Simulation summary

r2SCAN+rVV10 predicts that the reaction Si-N-H* + AlCl3 → Si-N-AlCl2* + HCl (next cycle's ligand exchange; following N-H* + SiCl4 → N-SiCl3* + HCl and then N-SiCl3* + NH3 → N-SiCl2(NH2)* + HCl and then N-SiCl2(NH2)* + NH3 → N-SiCl(NH2)2* + HCl and then N-SiCl(NH2)2* + NH3 → N-Si(NH2)3* + HCl; the grafted Si is bonded to one NH of the surface) on β-Si3N4(0001) with NH2 at 6.0 × 10¹⁴ cm⁻² and NH at 6.0 × 10¹⁴ cm⁻² (1.50 nm² cell) has a Al-N distance at the transition state (a bond that the reaction forms) of 1.89 Å, a N-H distance at the transition state (a bond that the reaction breaks) of 1.13 Å and a Al-Cl distance at the transition state (a bond that the reaction breaks) of 3.24 Å.